- Pd2Al (C2/m): DFT-PBEsol ΘD (elastic) 348.6 K
- Hg2Zn5Te7 (I-4m2): DFT-r2SCAN ΘD (elastic) 193.6 K
- HfAu4Cd (C2/m): DFT-r2SCAN ΘD (elastic) 194.3 K
- CuAg (Pmma): DFT-PBEsol ΘD (elastic) 237.7 K
- CsZnCoH6 (P312): DFT (LDA) ΘD (elastic) 296.3 K
- MnCu2 (P21/m): SevenNet-l3i5 (machine-learned potential) (remark: doubtful: it relaxed to a cell whose proportions differ from the given one's by over 8%) ΘD (elastic) 297.0 K
- In3Al4As6Sb (Imm2): PET-MAD-S 1.6 (machine-learned potential) ΘD (elastic) 289.2 K
- PbBiPO6 (P312): DFT (LDA) ΘD (elastic) 333.9 K
- Ba2CaTe3 (P-3m1): DFT-r2SCAN ΘD (elastic) 194.9 K
- Hf4C3N (Cmmm): DFT-PBEsol ΘD (elastic) 567.6 K
- Rb4HgP2 (R-3m): vdW-DF-cx ΘD (elastic) 136.8 K
- LaMn2Si2N (Cmmm): PET-OMat-S (machine-learned potential) ΘD (elastic) 555.0 K